First-principles data

## AgGaS2 (silver gallium sulfide) [No. 166]
GGA-PBEsol results
energy of formation: -0.38 eV/atom
expt.: AgGaS2 (I-42d): formation enthalpy = -0.7846 eV/atom (298 K, EMF)

## AlBi2Ge5 [No. 6]
r²SCAN+rVV10 results
energy of formation: 0.05 eV/atom

## InHf2TaO8 [I-42m]
r²SCAN results
energy of formation: -3.13 eV/atom

## AgCaCoF6 [No. 19]
r²SCAN+U results
energy of formation: -2.63 eV/atom